Calculated properties

PBEsol at r2SCAN's lattice gives a vacancy of Hf next to interstitial H in HfO2 (Pca21) (charge -1, C1 symmetry, local vibrational mode: the 3rd highest of 3, mainly a stretch of O-O) (remark: its lab check passed, but had no case like this) a harmonic vibrational frequency of 859 cm^-1.
r2SCAN+rVV10 predicts that the band of the Si-O stretch of OH bonded to Al and Si (one mode per cell) at the reacting site after the step Al-O-H* + HfCl4 → Al-O-HfCl3* + HCl (earlier: AlMe3 monomer binds at O-H and loses Me as CH4, then H2O replaces the grafted group's Me with OH, releasing CH4 (twice)) on α-cristobalite SiO2(101) with 4.9 single silanols per nm² (1.6 nm² cell) (remark: such values missed their lab check in r2SCAN+rVV10; the product may have lower forms) has a harmonic frequency of 847 cm^-1 and a harmonic band position after H → D exchange of 815 cm^-1.
r2SCAN+rVV10 predicts that the band of the antisymmetric deformation of CH3 bonded to C (mixed with the scissor of CH2 bonded to two C; 2 modes per cell) at the reacting site after the step O-H* + Si(nPr)Cl3 → O-Si(nPr)Cl2* + HCl on OH-terminated α-Al2O3(0001) with 15.3 bridging OH nm⁻² (1.4 nm² surface cell) (remark: such values missed their lab check in r2SCAN+rVV10; the product may have lower forms) has an intensity-weighted average harmonic wavenumber of 1486 cm^-1 and a harmonic band position after H → D exchange of 1071 cm^-1.
rev-vdW-DF2 gives the band of the rock of CH3 bonded to Al (the higher in wavenumber of 2 such; one mode per cell) at the reacting site after the step AlMe2* → AlMe* + Me* (earlier: AlMe3 monomer dissociates at its bond to Me) on amorphous InGaZnO4 with no adsorbates (1.2 nm² surface cell) (remark: such values missed their lab check in r2SCAN+rVV10; one small patch, and a learned potential made the glass; the product may have lower forms) a harmonic frequency of 690 cm^-1.
rev-vdW-DF2 gives the band of the up-and-down vibration of H bonded to three Mo (mixed with the in-plane vibration of H bonded to three Mo; one mode per cell) at the reacting site before the step NMe2* + H* → HNMe2 (earlier: HNMe2 dissociates at a bond to H) on bare molybdenum (110) substrate (1.1 nm² surface cell) (remark: such values missed their lab check in r2SCAN+rVV10) a harmonic frequency of 1184 cm^-1.
r2SCAN+rVV10 predicts that the band of the symmetric Si-B stretch of BH2 bonded to two Si (one mode per cell) at the reacting site after the step B2H6(g) → BH3* + BH3(g) (at the two atoms of one dimer (bare Si and bare Si)) on H/Si(001)-(2×1) (fully covered apart from the reacting sites) (2.4 nm² surface cell) (remark: the product may have lower forms) has a harmonic frequency of 599 cm^-1.
r2SCAN+rVV10 predicts that the band of the symmetric Si-O stretch of O bonded to C and Si (mixed with the Si-C stretch of CH2 bonded to C and Si; skeletal bend at Si bonded to C, N and two O; the higher in wavenumber of 2 such; one mode per cell) at the reacting site after the step N-H* + Si(nPr)(OMe)3 → N-Si(nPr)(OMe)2* + MeOH on β-Si3N4(0001) with surface densities of 6.0 nm⁻² for NH2 and 6.0 nm⁻² for NH (1.5 nm² surface cell) (remark: such values missed their lab check in r2SCAN+rVV10; the product may have lower forms) has a harmonic frequency of 768 cm^-1 and a harmonic band position after H → D exchange of 708 cm^-1.
DFT (r2SCAN) predicts that the Ga_{In}-N_{O} complex in bixbyite indium sesquioxide (Ia-3, no. 206) (charge +3, C1 symmetry, local vibrational mode: the only one, mainly a stretch of O-N) (remark: its lab check passed, but had no case like this) has a harmonic vibrational frequency of 1425 cm^-1, a harmonic frequency ω with nitrogen-15 substituted for the defect's nitrogen-14 atom of 1399 cm^-1 and a harmonic LVM frequency with one ¹⁶O located 1.25 Å from the defect N replaced by ¹⁸O of 1387 cm^-1.